Computed values

C3CaNa (I213, cubic) / r²SCAN / ΔE_f: 0.03 eV per atom
LiBa2AgTe2F2 (Pccm) / r²SCAN / ΔE_f: -2.40 eV per atom